amorphous HfO₂ with 2 F substituted for each O at 7.5 per nm², from the bare surface, recoil ejection of HfF5 from the surface, outward-normal kick to the whole HfF₅ group incl. shared ligands, 2 Hf-F and 4 F-Hf bonds to the surface, Hf 1.82 Å below the highest atom, 1.19 nm² cell, 0 K by r²SCAN (remark: a learned potential made the glass) -> average QTAIM charge of the Hf atoms directly bonded to it before the impulse 2.73 e